With ωB97X-D3(BJ), we obtain for the vapor-phase abstraction reaction of CrO2Cl2 with hydrogen atoms producing CrO2Cl and HCl a Cr-Cl distance (reacting bond in the first reactant) of 2.11 Å, a Cr-Cl Mayer bond order (reacting bond in the first reactant) of 1.05 and a Hirshfeld charge on the Cr in the first reactant of 0.70 e.